{"formula": "orthorhombic MgSiN2", "sg": "Pna21", "case": "bands: hse06, direction: fastest, kelvin: 600, field: 100, length: 50", "xc": "ensemble Monte Carlo (on r2SCAN's valleys corrected by HSE06)", "peak drift velocity vp of electrons at 600 K [10⁷ cm/s]": 1.78, "field required for 90% of maximum electron velocity at 600 K [kV/cm]": 360, "field Ep at the maximum of the 600 K electron velocity-field curve [kV/cm]": 520, "relative decrease in electron velocity between the peak-velocity field and twice that field at 600 K [%]": 35, "electron drift velocity at 100 kV/cm and 600 K [10⁷ cm/s]": 0.72, "average energy per electron at 600 K in an electric field of 100 kV/cm [eV]": 0.091}
{"formula": "Cu3Al", "sg": "Pmmn", "xc": "DFT-r2SCAN", "ΔHf [eV/atom]": -0.20, "measured": "Cu3Al (phase not stated): formation enthalpy = -16.8 kcal/mol (298 K)"}